First-principles data

amorphous InGaZnO4 generated with a cooling rate of 270 K/ps, In atom (with a share of the trapped electrons; neighbours O at 2.08, 2.13 and 2.29 Å; nearest metal In at 3.08 Å; 1.74 Å from the defect) at an O vacancy (charge 0; the missing O was bonded to 2 In and 1 Ga; nearest metals In at 1.7 Å, In at 2.1 Å, Ga at 2.4 Å, Ga at 3.1 Å and Ga at 3.4 Å) by LAK ΔSCF on r²SCAN geometries (remark: not checked against measurements; a learned potential made the glass; the structure isn't a minimum in HSE06) => core-electron binding energy shift ΔCEBE of In 3d from the In mean in the defect-free film -0.66 eV